First-principles data

| compound | method | energy of the triplet relative to the quintet [kJ/mol] | energy of the singlet relative to the quintet [kJ/mol] |
|---|---|---|---|
| gaseous RuCl2F2 | PBE0-D3(BJ)//ωB97X-D3(BJ) | 13.8 | 26.7 |